{"formula": "YSrF₅(110)", "sg": "C2/c, no. 15", "xc": "r2SCAN", "surface formation energy [J/m2]": 0.60}
{"formula": "Pb3Ge", "sg": "P-4m2", "case": "(210) surface", "xc": "r2SCAN+rVV10", "remark": "perhaps lowered by a distortion", "surface formation energy [J/m2]": 0.37}
{"formula": "In₄AsP₃(010)", "sg": "Amm2, no. 38", "xc": "r2SCAN+rVV10", "surface formation energy [J/m2]": 0.80}
{"formula": "MgZn4O5", "sg": "P3m1", "case": "(11-20) surface", "xc": "r2SCAN", "surface formation energy [J/m2]": 1.24}
{"formula": "CrIn3Al8Sb12", "sg": "P1", "case": "(231) surface", "xc": "r2SCAN+rVV10", "surface formation energy [J/m2]": 0.68}
{"formula": "NaZnPO₄ (sodium zinc phosphate)", "sg": "P2₁/c, no. 14", "case": "(010) slab", "xc": "r2SCAN+rVV10", "surface formation energy [J/m2]": 0.62}
{"formula": "Cs3SbI", "sg": "C2/m", "case": "(001) surface", "xc": "r2SCAN+rVV10", "surface formation energy [J/m2]": 0.10}
{"formula": "Ti₃HfN₄(011̄5)", "sg": "R3̄m, no. 166", "xc": "r2SCAN", "surface formation energy [J/m2]": 1.90}
{"formula": "Cr₇YNd₈O₂₄(203̄)", "sg": "P1̄, no. 2", "xc": "r2SCAN+U", "surface formation energy [J/m2]": 1.50}
{"formula": "InRb₃O₃(102̄)", "sg": "P2₁/c, no. 14", "xc": "r2SCAN", "surface formation energy [J/m2]": 0.37}
{"formula": "Sr12CaAu7", "sg": "R-3", "case": "(52-70) surface", "xc": "r2SCAN", "surface formation energy [J/m2]": 0.52}
{"formula": "Ce2Ni2Zn", "sg": "Immm", "case": "(112) surface", "xc": "r2SCAN", "surface formation energy [J/m2]": 1.02}
{"formula": "TiK₃S₃(001)", "sg": "C2/m, no. 12", "xc": "r2SCAN", "surface formation energy [J/m2]": 0.38}
{"formula": "Fe₄Ba₄O₁₁(001)", "sg": "P1, no. 1", "xc": "r2SCAN", "remark": "may be polar", "surface formation energy [J/m2]": 0.84}
{"formula": "Th2Ni5B4", "sg": "C2/m", "case": "(110) surface, no spin", "xc": "r2SCAN", "surface formation energy [J/m2]": 1.85}
{"formula": "LaIn3I6", "sg": "P21/c", "case": "(10-2) surface", "xc": "r2SCAN+rVV10", "surface formation energy [J/m2]": 0.19}
{"formula": "L12 Pd₃V(221)", "xc": "r2SCAN", "surface formation energy [J/m2]": 1.78}
{"formula": "GaZn₃O₃N(101̄0)", "sg": "P3m1, no. 156", "xc": "r2SCAN", "remark": "may be polar", "surface formation energy [J/m2]": 1.42}
{"formula": "CuPtPd₂(110)", "sg": "Cmmm, no. 65", "xc": "r2SCAN", "surface formation energy [J/m2]": 1.63}
{"formula": "BiPbK(001)", "sg": "Imm2, no. 44", "xc": "RPBE", "surface formation energy [J/m2]": 0.13}
{"formula": "Ca3Ga2N4", "sg": "C2/c", "case": "(110) surface", "xc": "r2SCAN", "surface formation energy [J/m2]": 1.22}
{"formula": "Ca₇GeRu₁₆O₄₈(001)", "sg": "Cm, no. 8", "xc": "PBEsol", "surface formation energy [J/m2]": 0.56}
{"formula": "Ti₅Si₄(101)", "sg": "Pnma, no. 62", "xc": "r2SCAN", "surface formation energy [J/m2]": 2.04}
{"formula": "Ag₁₆Ge₇RuO₂₄(100)", "sg": "P1, no. 1", "xc": "r2SCAN", "surface formation energy [J/m2]": 0.69}
{"formula": "Li₂B₂Se₅(111)", "sg": "Cmcm, no. 63", "xc": "r2SCAN+rVV10", "surface formation energy [J/m2]": 0.20}
{"formula": "Ni₃Sb(100)", "sg": "Pmmn, no. 59", "case": "spin polarization neglected", "xc": "r2SCAN", "surface formation energy [J/m2]": 1.30}
{"formula": "Bi2Ga4S9", "sg": "P21/m", "case": "(001) surface", "xc": "r2SCAN+rVV10", "surface formation energy [J/m2]": 0.41}
{"formula": "Pt₂PdMg₈(001)", "sg": "Immm, no. 71", "xc": "r2SCAN", "surface formation energy [J/m2]": 1.04}
{"formula": "VPbKO₄(001)", "sg": "Pnma, no. 62", "xc": "r2SCAN", "surface formation energy [J/m2]": 0.34}
{"formula": "TaRaO₂N(211)", "sg": "P4/mmm, no. 123", "xc": "r2SCAN+rVV10", "remark": "may be polar", "surface formation energy [J/m2]": 2.08}
{"formula": "Ga₁₅NiSi₁₆O₄₈(0001)", "sg": "P31m, no. 157", "xc": "r2SCAN", "surface formation energy [J/m2]": 1.04}
{"formula": "Ir₃La(101̄1)", "sg": "R3̄m, no. 166", "xc": "r2SCAN", "surface formation energy [J/m2]": 1.80}